Calculated properties

compound & theory & work of separation W$_{sep}$ [J/m²] & minimum distance across the interface d$_{min}$ [Å] & interface dipole Δ [eV] \\
\hline
sodium chloride (100) on a Rb$_2$Se$_3$(010) substrate & r2SCAN+rVV10 & 0.296 & 3.11 & 0.847 \\